- Pt(111) (clean surface), surface Pt atom (bonded to 9 Pt, and to C of the adsorbate; 0.1 Å above the adsorbate-free surface's top heavy atom; one of 3 alike) beside the adsorbed product of the step Ru(dmbd)(CO)3 → Ru(dmbd)(CO)2* + CO* (dmbd = 2,3-dimethylbutadiene), coverage 0.94 per nm²: r2SCAN+rVV10 (remark: the program warned about the relaxation's electronic state; the product may have lower forms) shortest Pt–Pt bond length 2.73 Å, upper end of the Pt–Pt bond-length range 2.90 Å, platinum–carbon bond distance to the adsorbate 2.07 Å